According to ωB97M-V//ωB97X-D3(BJ), gaseous SnCl3(NH3) (name: amminetrichlorotin) (remark: not checked against measurements) has an IE_ad of 7.00 eV. According to B2GP-PLYP-D3(BJ)//ωB97X-D3(BJ), gaseous ReO3(NH2) (name: amidotrioxorhenium) (remark: not checked against measurements) has an IE_ad of 10.84 eV, a vertical electron affinity (VEA) of 0.47 eV, an adiabatic electron affinity E<sub>ea</sub> of 1.18 eV and an anion VDE of 1.61 eV. According to r²SCAN-D4//ωB97X-D3(BJ), gaseous P(iPr)Cl2 (name: dichloro(isopropyl)phosphine) (remark: not checked against measurements) has an IE_ad of 8.50 eV, an adiabatic electron affinity E<sub>ea</sub> of 1.13 eV and an anion VDE of 3.06 eV. At the PBE0-D3(BJ)//ωB97X-D3(BJ) level, gaseous BMe(NMe2)2 (name: bis(dimethylamino)(methyl)borane) (remark: not checked against measurements) shows an IE_ad of 7.36 eV. According to B2GP-PLYP-D3(BJ)//ωB97X-D3(BJ), gaseous CClBr2 (name: dibromochloromethyl radical) has an IE_ad of 7.82 eV. At the ωB97M-V//ωB97X-D3(BJ) level, gaseous Si(SiMe3)Cl (name: chloro(trimethylsilyl)silicon) (remark: not checked against measurements) shows an IE_ad of 7.32 eV. At the ωB97M-V//ωB97X-D3(BJ) level, gaseous LaBr3 (name: lanthanum tribromide) (remark: not checked against measurements) shows an IE_ad of 9.47 eV, a vertical electron affinity (VEA) of 1.43 eV, an adiabatic electron affinity E<sub>ea</sub> of 1.57 eV and an anion VDE of 1.65 eV. According to ωB97M-V//ωB97X-D3(BJ), gaseous WF4(NHMe) (name: tetrafluoro(methylamido)tungsten) (remark: not checked against measurements) has an IE_ad of 8.32 eV. According to ωB97M-V//ωB97X-D3(BJ), gaseous HfCl3(CO) (name: carbonyltrichlorohafnium) (remark: not checked against measurements) has an IE_ad of 7.13 eV. At the ωB97M-V//ωB97X-D3(BJ) level, gaseous AlH2(NHMe2) (name: (dimethylamine)dihydridoaluminium) (remark: not checked against measurements) shows an IE_ad of 5.15 eV. According to B2GP-PLYP-D3(BJ)//ωB97X-D3(BJ), gaseous BuPO3H2 (name: butylphosphonic acid) (remark: not checked against measurements) has an adiabatic ionization potential with rearrangement of the cation of 8.56 eV. According to r²SCAN-D4//ωB97X-D3(BJ), gaseous BCl2(NHMe) (name: dichloro(methylamino)borane) (remark: not checked against measurements) has an IE_ad of 9.41 eV.